Simulation summary

With r²SCAN+U, we obtain for cubic Na2FeO4 (Fd-3m) a theoretical density of 3.22 g/cm^3 and an energy relative to the most stable decomposition products of 178 meV atom⁻¹.
Calculations on orthorhombic RbMnO2 (Pnma) with a test of r²SCAN's magnetic order (no splitting calculated) yield a HSE06 mean altermagnetic band splitting of 0.000 eV.
With DFT-r2SCAN, we obtain for orthorhombic Ac3Pt4Ge4 (Pmmm) a formation enthalpy of -1.06 eV/atom.
Calculations on Ca2HfO4 (P21/c) (gap: HSE06, wavelength: 589, thickness: 500) with an independent-particle absorption spectrum (r²SCAN+rVV10, shifted to HSE06's gap) yield a computed energy of the absorption threshold above the fundamental gap of 0.18 eV, a polarization-dependent absorption edge shift of 0.18 eV, an optical absorption coefficient α at 589 nm of 0.00 per μm, a photovoltaic efficiency limit for an absorber thickness of 500 nm of 0.0 %, a n at 589 nm of 1.91 and a 589 nm birefringence of 0.035.